First-principles data

1. Sc2AsS [R-3m]: AM05 DOS within ~0.4 eV of EF 0.403 states/eV per atom
2. Zn₂AgZr [Fm3̄m]: r2SCAN DOS within ~0.4 eV of EF 0.400 states/eV per atom